Calculated properties

## BaPt4Sb6 (R-3)
r2SCAN+rVV10 results
cell volume per atom: 24.6 Å³ per atom

## TiV2N3 (Immm)
DFT (r2SCAN) results
cell volume per atom: 9.2 Å³ per atom